Calculated properties

With r²SCAN, we obtain for the Ta-Mo-Ir compound Ta6Mo3Ir (space group #11) a density of states at the Fermi energy of 0.51 per eV per atom.
With r²SCAN, we obtain for Y3Si (space group Pnma) a density of states at the Fermi energy of 0.41 per eV per atom.
Calculations on TaNiAu (space group C2/m) with r²SCAN yield a density of states at the Fermi energy of 0.57 per eV per atom.
Calculations on the Cu-Ag-Zn compound Cu3AgZn2 (space group #12) with r²SCAN yield a density of states at the Fermi energy of 0.25 per eV per atom.
Calculations on the lithium silicide Li2Si (space group #166) with r²SCAN yield a density of states at the Fermi energy of 0.17 per eV per atom.
With r²SCAN, we obtain for the Y-Pd-Zn compound Y2PdZn (space group #123) a density of states at the Fermi energy of 0.55 per eV per atom.
Calculations on the rubidium molybdenum arsenide Rb2Mo3As3 (space group #187) with r2SCAN+rVV10 yield a density of states at the Fermi energy of 0.35 per eV per atom.
With r²SCAN, we obtain for the barium gold oxide Ba7Au4O (space group #12) a density of states at the Fermi energy of 0.73 per eV per atom.